compound; case; theory; remark; kinetic barrier [eV]; transition-state energy relative to the adsorbed products [eV]; max(E_later − E_earlier) over all pairs of states on the reaction pathway, desorption included [eV]
(111) surface of germanium with every outermost atom terminated by a single hydrogen atom; etch step (*Ge)SiI3 → *GeI + SiI2(g) (SiI2 leaving), in-plane cell area of 1.25 nm²; rev-vdW-DF2//r2SCAN+rVV10; r2SCAN+rVV10 missed its lab check on barriers; 1.20; 0.36; 1.55